Simulation summary

- half-Heusler BiCoZr, +1.5% uniaxial strain parallel to [110]: DFT-LDA volume 19.1 Å³/atom
- MoTeSe [R3m, rhombohedral], (0001) plane strained biaxially by +2%: PBE+D3(BJ) volume 22.2 Å³/atom